Simulation summary

hexagonal Ba₃Ir(CN)₃ [P6₃/m], evaluated at temperature T = 300 K; r²SCAN; frequency at 50% cumulative lattice thermal conductivity for 100 nm grains: 49 cm-1
hexagonal Ba₃Ta₆Si₄O₂₆ [P6̄2m], evaluated at temperature T = 600 K; r²SCAN; frequency at 50% cumulative lattice thermal conductivity for 100 nm grains: 73 cm-1; frequency at 90% cumulative lattice thermal conductivity for 100 nm grains: 577 cm-1
rhombohedral Ba₂CdB₆O₁₂ [R3̄], evaluated at temperature T = 300 K; r²SCAN; frequency at 90% cumulative lattice thermal conductivity for 100 nm grains: 127 cm-1
cubic Mn₄P₆N₁₂S [I4̄3m], evaluated at temperature T = 600 K; r²SCAN; frequency at 50% cumulative lattice thermal conductivity for 100 nm grains: 88 cm-1; frequency at 90% cumulative lattice thermal conductivity for 100 nm grains: 455 cm-1
filled skutterudite CeFe4P12 [Im-3], at 300 K; r²SCAN; frequency at 50% cumulative lattice thermal conductivity for 100 nm grains: 177 cm-1; frequency at 90% cumulative lattice thermal conductivity for 100 nm grains: 296 cm-1
La2O2(CO3) [C2/c], at 300 K; r²SCAN; frequency at 50% cumulative lattice thermal conductivity for 100 nm grains: 55 cm-1; frequency at 90% cumulative lattice thermal conductivity for 100 nm grains: 143 cm-1
SrSO4 [P6422], at 600 K; r²SCAN; frequency at 50% cumulative lattice thermal conductivity for 100 nm grains: 58 cm-1
cubic CaCu₃Ti₄O₁₂ [Im3̄], evaluated at temperature T = 300 K; r²SCAN; frequency at 50% cumulative lattice thermal conductivity for 100 nm grains: 124 cm-1; frequency at 90% cumulative lattice thermal conductivity for 100 nm grains: 300 cm-1
Sr(N3)2 [Fddd], at 300 K; r²SCAN; frequency at 50% cumulative lattice thermal conductivity for 100 nm grains: 66 cm-1; frequency at 90% cumulative lattice thermal conductivity for 100 nm grains: 157 cm-1
trigonal SrMg₂(PO₄)₂ [P3̄], evaluated at temperature T = 300 K; r²SCAN; frequency at 50% cumulative lattice thermal conductivity for 100 nm grains: 80 cm-1
monoclinic CaMoN₃ [C2/m], evaluated at temperature T = 600 K; r²SCAN; frequency at 50% cumulative lattice thermal conductivity for 100 nm grains: 96 cm-1; frequency at 90% cumulative lattice thermal conductivity for 100 nm grains: 437 cm-1
monoclinic Ho(OH)₂Cl [P2₁/m], evaluated at temperature T = 300 K; r²SCAN+rVV10; frequency at 90% cumulative lattice thermal conductivity for 100 nm grains: 214 cm-1
Zn4P6N12S [I-43m], at 600 K; r²SCAN; frequency at 50% cumulative lattice thermal conductivity for 100 nm grains: 87 cm-1; frequency at 90% cumulative lattice thermal conductivity for 100 nm grains: 476 cm-1
triclinic Bi₂Cu₅B₄O₁₄ [P1̄], evaluated at temperature T = 300 K; r²SCAN; frequency at 90% cumulative lattice thermal conductivity for 100 nm grains: 229 cm-1
triclinic Gd₂Zn(SO₄)₂(TeO₃)₂ [P1̄], evaluated at temperature T = 300 K; r²SCAN; frequency at 90% cumulative lattice thermal conductivity for 100 nm grains: 192 cm-1
orthorhombic NaHgPO₄ [Cmcm], evaluated at temperature T = 300 K; r²SCAN; frequency at 90% cumulative lattice thermal conductivity for 100 nm grains: 237 cm-1
triclinic RbAu(SO₄)₂ [P1̄], evaluated at temperature T = 300 K; r²SCAN; frequency at 50% cumulative lattice thermal conductivity for 100 nm grains: 71 cm-1
monoclinic Ba₄Mg(CN₂)₄F₂ [P2₁/c], evaluated at temperature T = 300 K; r²SCAN; frequency at 90% cumulative lattice thermal conductivity for 100 nm grains: 161 cm-1
Sr2MgWO6 [I4/m], at 300 K; r²SCAN; frequency at 50% cumulative lattice thermal conductivity for 100 nm grains: 150 cm-1; frequency at 90% cumulative lattice thermal conductivity for 100 nm grains: 425 cm-1
orthorhombic SrGaH₅ [Pnma], evaluated at temperature T = 300 K; r²SCAN; frequency at 90% cumulative lattice thermal conductivity for 100 nm grains: 313 cm-1
tetragonal Sr₂MgMoO₆, evaluated at temperature T = 300 K; r²SCAN; frequency at 50% cumulative lattice thermal conductivity for 100 nm grains: 163 cm-1; frequency at 90% cumulative lattice thermal conductivity for 100 nm grains: 397 cm-1